DFT results

HSE06@PBE predicts that trigonal BaSrMg4Bi4 (No. 164) (under uniaxial strain of +2.4% in the [1-100] direction) has a calculated band gap of 0.89 eV.
PET-OMAD-S (machine-learned potential) gives Bi5Sb3 (R3m) a volume of 32.8 A^3/atom.
DFT-PBE predicts that orthorhombic BaPbSn2O6 (No. 38) has an a-axis lattice constant of 8.322 Å, a unit cell dimension b of 5.885 Å, a c-axis lattice parameter of 5.926 Å, a density of 7.758 g/cc, a mean nearest-neighbour (NN) spacing of 2.190 Å and a shortest Ba nearest-neighbour distance of 2.890 Å.
PBE+D3(BJ) gives Cd2AsCl (R3m) (remark: without LO-TO splitting) a highest optical phonon frequency at Γ of 196 1/cm.
DFT-PBE gives monoclinic KSbSe2 (No. 13) (-4.5% biaxial strain in (100), no Poisson relaxation) a strain energy per atom of 18.05 meV atom⁻¹ and a mean in-plane stress σ∥ (positive = tensile) of -2.041 GPa.
PET-OMat-S (machine-learned potential) gives orthorhombic Sr2HfZrO6 (No. 25) (at p = 9 GPa) a volume of 13.6 A^3/atom.
DFT-r2SCAN gives tetragonal YInN2 (No. 129) (+1.5% biaxial strain parallel to (001)) (remark: doubtful) a static dielectric constant κ of 139.2.
DFT-PBEsol predicts that orthorhombic Sr2ZrTiO6 (No. 25) has a density of 5.193 g/cc, a mean nearest-neighbour (NN) spacing of 2.072 Å, an a-axis lattice constant of 4.007 Å, a unit cell dimension b of 7.942 Å, a c-axis lattice parameter of 4.123 Å and a mean distance between the zirconium site and the 6 closest atoms of 2.056 Å.